Computed values

compound, space group, functional, mean atomic volume [Å^3/atom]
Sn₂Ni₉S₂, I4̄m2, DFT (r2SCAN), 12.9
Ag₄TeSe, Amm2, DFT (r2SCAN), 22.8